HSE06 on r2SCAN geometries run on low-density a-InGaZnO4 model with ρ = 5.53 g·cm⁻³, O atom (bonded to 1 In and 2 Zn; 2.83 Å from the defect) at interstitial H (charge -1; as H on metal; nearest metals Zn at 1.6 Å, Zn at 1.7 Å, In at 2.3 Å, Ga at 3.3 Å and Zn at 3.5 Å) (remark: such values missed their lab check; a learned potential made the glass; usually not the lowest form at this charge) finished: C_Q (e²qQ/h) of ¹⁷O = 4.48 MHz
LAK on r2SCAN geometries run on amorphous form of Ga2O3, O atom (bonded to 3 Ga at 1.85 to 1.93 Å) (the higher in coupling of 2 such), quenched sample no. 3, free of defects (remark: such values missed their lab check; a learned potential made the glass) finished: C_Q (e²qQ/h) of ¹⁷O = 5.47 MHz
HSE06 on r2SCAN geometries run on a-InGaZnO (In:Ga:Zn = 2:1:1), O atom (bonded to 2 In, 2 Ga and 1 Zn; 4.00 Å from the defect) at interstitial H (charge -1; as a hydroxyl; nearest metals Ga at 2.4 Å, Ga at 2.7 Å, In at 2.7 Å, Ga at 2.8 Å and Ga at 3.1 Å) (remark: such values missed their lab check; a learned potential made the glass; the structure isn't a minimum in HSE06; it may ionize in a larger cell; metals trap two of the electrons, and in HSE06 such forms are almost never as stable as charge +1) finished: C_Q (e²qQ/h) of ¹⁷O = 3.04 MHz
LAK on r2SCAN geometries run on amorphous In-Ga-O with In:Ga = 3:1, O atom (bonded to 2 In and 1 Ga; 3.76 Å from the defect) at an O vacancy (charge +2; the missing O was bonded to 3 In; nearest metals In at 2.3 Å, In at 2.5 Å, In at 2.6 Å, In at 2.6 Å and Ga at 3.5 Å) (remark: such values missed their lab check; a learned potential made the glass) finished: C_Q (e²qQ/h) of ¹⁷O = -3.39 MHz
r2SCAN run on amorphous In-Ga-O with In:Ga = 1:1, O atom (of a hydroxyl; neighbours Ga at 1.92 Å (which has 5 O), In at 2.21 Å (6 O), In at 2.52 Å (6 O); H at 0.969 Å; 0.97 Å from the defect) at interstitial H (charge +1; as a hydroxyl; nearest metals Ga at 2.4 Å, In at 2.6 Å, Ga at 2.9 Å, In at 3.0 Å and In at 3.2 Å) (remark: such values missed their lab check; a learned potential made the glass) finished: C_Q (e²qQ/h) of ¹⁷O = -6.69 MHz, quadrupolar asymmetry parameter ηQ = 0.41
HSE06 on r2SCAN geometries run on a-InGaZnO (In:Ga:Zn = 1:1:2), O atom (bonded to 2 In and 2 Zn; 3.26 Å from the defect) at interstitial H (charge -1; as H on metal; nearest metals Zn at 1.7 Å, In at 2.0 Å, Zn at 2.5 Å, Ga at 3.1 Å and Zn at 3.1 Å) (remark: such values missed their lab check; a learned potential made the glass; usually not the lowest form at this charge) finished: C_Q (e²qQ/h) of ¹⁷O = -4.15 MHz
HSE06 on r2SCAN geometries run on a-InGaZnO (In:Ga:Zn = 4:2:3), O atom (bonded to 2 In and 1 Zn; 3.24 Å from the defect) at interstitial H (charge -1; as H on metal; nearest metals Zn at 1.6 Å, Zn at 2.0 Å, Ga at 2.5 Å, In at 3.2 Å and In at 3.2 Å) (remark: such values missed their lab check; a learned potential made the glass; usually not the lowest form at this charge) finished: C_Q (e²qQ/h) of ¹⁷O = 5.97 MHz
HSE06 on r2SCAN geometries run on amorphous form of In2O3, O atom (bonded to 4 In at 2.16 to 2.44 Å), quenched sample no. 3, free of defects (remark: such values missed their lab check; a learned potential made the glass) finished: C_Q (e²qQ/h) of ¹⁷O = 3.08 MHz
HSE06 on r2SCAN geometries run on a-InGaZnO (In:Ga:Zn = 3:1:2), O atom (bonded to 2 In, 1 Ga and 1 Zn at 1.86 to 2.30 Å), quenched sample no. 7, free of defects (remark: such values missed their lab check; a learned potential made the glass) finished: C_Q (e²qQ/h) of ¹⁷O = 3.02 MHz
HSE06 on r2SCAN geometries run on amorphous In-Zn oxide (In:Zn = 5:1), O atom (bonded to 3 In; 3.55 Å from the defect) at an O vacancy holding two H (charge +2; as one H on metal and a hydroxyl; the missing O was bonded to 4 In and 1 Zn; nearest metals Zn at 2.0 Å, In at 2.3 Å, In at 2.6 Å, In at 2.7 Å and In at 2.8 Å) (remark: such values missed their lab check; a learned potential made the glass) finished: C_Q (e²qQ/h) of ¹⁷O = 6.00 MHz